Calculated properties

r2SCAN predicts that Ga5CoCa (P4/mmm) has a bulk modulus K of 78 GPa.
HSE06 gives PdSrO3 (C2/c) a calculated band-gap energy of 1.9 eV.
r2SCAN predicts that NbSr2O4 (Cmce) has a bulk modulus K of 140 GPa.
r2SCAN+rVV10 predicts that HfTh2Se6 (P-31m) has a volume of 31 Å³ per atom.
r2SCAN gives Cu23Sc6 (Fm-3m) an elastic shear modulus of 44 GPa and a Young's modulus of elasticity of 118 GPa.
r2SCAN predicts that Cr3Si-type PtTi3 (remark: the magnetic order is undecided) has a maximum local magnetic moment of 0.42 μ_B, a volume magnetization μ0M of 0.09 T, an absolute spin polarisation at the Fermi level of 3 % and an energetic preference for ferromagnetism over the lowest-lying alternative ordering of -8 meV per magnetic atom.
r2SCAN gives Co2Lu2I (P63/mmc) a calculated band-gap energy of 0.0 eV.
r2SCAN predicts that the Tm2O2Se(01-11) surface (P-3m1) (remark: 4f levels left out) has an IP of 4.9 eV.
r2SCAN gives Al4Rh5Mo31 (P4/mmm) a formation enthalpy of -0.2 eV/atom.
r2SCAN predicts that PtNiCo (Imm2) has a mass density of 13.96 g cm⁻³, a cohesive energy (E_coh) of 5.12 eV/atom and a DOS at EF of 0.691 per eV per atom.
r2SCAN+rVV10 predicts that KLaO4 (C2/m) has a magnetic moment of 0.0 μB/atom.
r2SCAN predicts that HfScGe (I4/mmm) has a formation enthalpy of -0.7 eV/atom.